Task: estimate the r2SCAN+rVV10 with independent particles and r2SCAN+rVV10's gap result for vacancy-ordered double perovskite Cs$_2$SnI$_6$.
Answer: IPA optical dielectric constant 5.31 and polarization anisotropy of the absorption onset 0.00 eV

Task: estimate the r2SCAN+rVV10 result for ThNI in R-3m.
Answer: effective mass of electrons 0.68 m_e